interstitial H in amorphous In-Sn-Zn oxide (In:Sn:Zn = 4:1:1), 150-atom sample no. 3 by HSE06 (relaxed in HSE06) (remark: a learned potential made the glass; the activation energy is too high, to judge by measurements on In-Ga-Zn oxides; the highest saddle's energy is only estimated) => activation energy for long-range migration out of the deepest trap site, charge +1 1.39 eV